Q: What does DFT (r2SCAN) give for Zn4CuRh3 (I4/mmm, #139)?
A: The electronic DOS at the Fermi energy is 0.25 per eV per atom.

Q: What does r2SCAN+rVV10 give for C12H14N2O3S3 (P-1, #2)?
A: The N 2p PDOS per atom integrated over occupied states is 3.5, the centroid of the occupied N 2p PDOS (E_VBM = 0) is -4.50 eV, the S 3p PDOS per atom integrated over occupied states is 3.0 and the centroid of the occupied S 3p PDOS (E_VBM = 0) is -4.21 eV.

Task: estimate the r2SCAN+rVV10 result for Pb5I2F8 (R3m, #160).
Answer: average Bader volume of Pb 21.2 Å^3, average Bader volume of I 42.5 Å^3 and average Bader volume of F 13.3 Å^3

Q: What does DFT (r2SCAN) give for ZnPt2Mg4 (R-3m, #166)?
A: The ħω_p is 5.32 eV, the vF,rms is 7.36 ×10⁵ m/s, the ρ0 × λ is 14.0 ×10⁻¹⁶ Ω m², the minimum plasma energy ħω_p is 3.99 eV, the ωp,max is 5.88 eV and the ρ0λ along the best axis is 12.1 ×10⁻¹⁶ Ω m².

Task: estimate the DFT (r2SCAN) result for YRuAl (Pbcm).
Answer: ρ × λ (worst axis) 28.4 ×10⁻¹⁶ Ω m²

Task: estimate the DFT (r2SCAN) result for CuAu4Al2 (R-3m).
Answer: Cu 3d PDOS per atom integrated over occupied states 9.8, centroid of the occupied Cu 3d PDOS (EF = 0) -2.92 eV, Au 5d PDOS per atom integrated over occupied states 9.7, centroid of the occupied Au 5d PDOS (EF = 0) -5.30 eV, Al 3p PDOS per atom integrated over occupied states 2.6 and centroid of the occupied Al 3p PDOS (EF = 0) -4.30 eV

Q: What does DFT (r2SCAN) give for GaZn3Zr3 (Imm2, #44)?
A: The total magnetic moment per atom is 0.00 Bohr magnetons per atom.

Task: estimate the DFT (r2SCAN) result for PdCoFe2N (P4/mmm, #123).
Answer: ρ × λ (worst axis) 16.2 ×10⁻¹⁶ Ω m² and spin polarization P of the electric current -29 %

Task: estimate the DFT (r2SCAN) result for Pd6GeSi2 (P-62m, #189).
Answer: first-neighbor distance r(Pd–Si) 2.39 Å and first-neighbor distance r(Pd–Ge) 2.51 Å

Q: What does DFT (r2SCAN) give for Hf2NbPd (P4/mmm)?
A: The real part of the dielectric constant at a wavelength of 633 nm is -6.8 and the dielectric loss factor ε″ at 633 nm wavelength is 22.

Task: estimate the r2SCAN+rVV10 shifted to the HSE06 gap result for Ba2SiSe2S2 (P2_1/m, #11).
Answer: refractive index n (λ → ∞) 2.27, electronic dielectric constant 5.14, n(589 nm) 2.37, zero-frequency electronic birefringence Δn(0) 0.028, Δn(589 nm) 0.044 and Abbe value 17

Task: estimate the DFT (r2SCAN) result for EuRa2B6O12 (R-3, #148).
Answer: mean Bader charge on radium atoms 1.72 e, mean Bader charge on europium atoms 1.67 e, mean Bader charge on boron atoms 2.41 e and mean Bader charge on oxygen atoms -1.63 e